DFT results

PBEsol run on KIn2Ga (#216) finished: calculated VBM–CBM gap = 0.00 eV
WC run on TiSiO4 (#65), (100) facet, 6.3 Å slab finished: calculated VBM–CBM gap = 3.09 eV
LDA run on ZnGePAs (#160) finished: calculated VBM–CBM gap = 0.00 eV
PBE run on zinc-blende CdSe finished: calculated VBM–CBM gap = 0.50 eV; vs experiment: band gap = 1.7 eV (zincblende, 300 K)
HSE06 run on galena (PbS) (Fm-3m) finished: calculated VBM–CBM gap = 1.01 eV; vs experiment: band gap = 0.42 eV (300 K)
PBE+D3(BJ) run on ordered InTe0.5Se0.5 (#160) (remark: doubtful: the gap is so narrow that the bands may be crossed or inverted) finished: calculated VBM–CBM gap = 0.07 eV
r2SCAN run on ordered Zr0.5Ti0.5N (#166), (11-20) facet, 9.3 Å slab finished: calculated VBM–CBM gap = 0.00 eV
PBEsol run on GaN (#166), (11-20) facet, 7.9 Å slab finished: calculated VBM–CBM gap = 0.00 eV; vs experiment: bulk GaN (adamantine): band gap = 3.4 eV (300 K)